DFT results

crystal & space group & case & theory & result \\
\hline
CaTa2O6 & Pnma & at 300 K & r2SCAN & frequency at which the normalised accumulated lattice thermal conductivity reaches 50% 80 cm-1; frequency at which the normalised accumulated lattice thermal conductivity reaches 90% 162 cm-1 \\
Sc$_2$Pt & Pnma & - & r2SCAN & λ$_{ep}$ 0.47; partial λ of the lowest three phonon branches relative to λ$_{tot}$ 22 %; superconducting critical temperature T$_c$ 0.61 K; anisotropic superconducting transition temperature 0.65 K; critical temperature T$_c$ estimated with McMillan's equation 0.76 K; Allen-Dynes superconducting critical temperature 0.77 K \\